Computed values

## a-InGaZnO₄ at a low density of 5.53 g/cm³, O atom (neighbours Ga at 1.91 Å (which has 4 O), Zn at 1.92 Å (2 O), Zn at 2.12 Å (4 O), In at 2.27 Å (6 O); 3.37 Å from the defect) at an O vacancy holding one H (charge 0; as H on metal; the missing O was bonded to 1 In and 2 Zn; nearest metals Zn at 1.5 Å, Zn at 2.2 Å, In at 2.3 Å, Ga at 3.0 Å and Zn at 3.4 Å)
HSE06 on r2SCAN geometries results
remark: a learned potential made the glass; it may ionize in a larger cell; this form is never the stable one in HSE06
s-like net spin within the atom's PAW radius: 0.006 electrons
p-projected spin density integrated over the atomic PAW sphere: 0.031 electrons

## amorphous gallium-zinc oxide (1:5 Ga:Zn), Zn atom (neighbours O at 1.91, 1.92 and 1.98 Å; nearest metal Zn at 2.60 Å; 1.93 Å from the defect) at an O vacancy holding one H (charge 0; as H on metal; the missing O was bonded to 4 Zn; nearest metals Zn at 1.9 Å, Zn at 1.9 Å, Zn at 2.2 Å, Zn at 2.7 Å and Zn at 2.9 Å)
LAK on r2SCAN geometries results
remark: a learned potential made the glass; it may ionize in a larger cell; this form is never the stable one in HSE06
s-like net spin within the atom's PAW radius: 0.050 electrons
p-projected spin density integrated over the atomic PAW sphere: 0.050 electrons
net spin of d character in the atom's projector augmented-wave sphere: 0.011 electrons

## amorphous indium gallium zinc oxide with an atomic ratio of In:Ga:Zn = 1:4:1, Zn atom (neighbours O at 1.95, 1.99 and 2.07 Å; nearest metal Ga at 2.84 Å; 1.66 Å from the defect) at an O vacancy (charge +1; the missing O was bonded to 2 Ga and 1 Zn; nearest metals Ga at 1.7 Å, Zn at 1.7 Å, Ga at 2.9 Å, Ga at 3.1 Å and Ga at 3.3 Å)
HSE06 on r2SCAN geometries results
remark: a learned potential made the glass; this form is never the stable one in HSE06
s-like net spin within the atom's PAW radius: 0.022 electrons
p-projected spin density integrated over the atomic PAW sphere: 0.021 electrons
net spin of d character in the atom's projector augmented-wave sphere: 0.016 electrons

## amorphous indium gallium zinc oxide with an atomic ratio of In:Ga:Zn = 1:1:2, Zn atom (neighbours O at 1.90 and 1.95 Å; nearest metal Ga at 2.82 Å; 1.78 Å from the defect) at an O vacancy with one H 3.4 Å away (charge 0; as H on metal; the missing O was bonded to 1 Ga and 3 Zn; the metals nearest to the vacant site are Zn at 1.8 Å, Ga at 1.8 Å, Zn at 2.9 Å, Zn at 3.4 Å and Zn at 3.4 Å)
r2SCAN results
remark: a learned potential made the glass; this form is never the stable one in HSE06
s-like net spin within the atom's PAW radius: 0.058 electrons
p-projected spin density integrated over the atomic PAW sphere: 0.056 electrons
net spin of d character in the atom's projector augmented-wave sphere: 0.015 electrons